Calculated properties

Al1 Mn1 Ni6 (P4/mmm, #123) was studied in r²SCAN, where its E_form equals -0.3 eV atom⁻¹.
Al1 Fe1 H6 K1 (Imma, #74) was studied in r²SCAN, where its E_form equals -0.1 eV atom⁻¹.
Bi1 Cs1 O2 (C2/c, #15) was studied in r²SCAN, where its E_form equals -1.5 eV atom⁻¹.
Mn1 Pd15 Sn4 (P4/mmm, #123) was studied in r²SCAN, where its E_form equals -0.5 eV atom⁻¹.
Within r²SCAN, ZrMoN2 (P4/mmm) (no spin) is found to have an E_form of -1.0 eV atom⁻¹.
lanthanum(III) molybdate (La2Mo3O12) (C2/c, #15) was studied in r2SCAN+U, where its E_form equals -2.6 eV atom⁻¹. Experiment gives La2Mo3O12 (C2/c) a formation enthalpy of -4324 kJ/mol (monoclinic).
Ca1 Co2 Ge2 (I4/mmm, #139) was studied in r²SCAN, where its E_form equals -0.4 eV atom⁻¹.
Ga3 Os1 Y2 (P6_3/mmc, #194) was studied in r²SCAN, where its E_form equals -0.7 eV atom⁻¹.
B1 Ge3 Hf5 (P6_3/mcm, #193) was studied in r²SCAN, where its E_form equals -0.8 eV atom⁻¹.
MoZn7 (Fm-3m) was studied in r²SCAN, where its E_form equals 0.0 eV atom⁻¹.
Within r2SCAN+rVV10, SnGeTe2 (R-3m) is found to have an E_form of -0.1 eV atom⁻¹.
Within r²SCAN, tantalum monoxide (TaO) (Pm-3m, #221) is found to have an E_form of -2.2 eV atom⁻¹.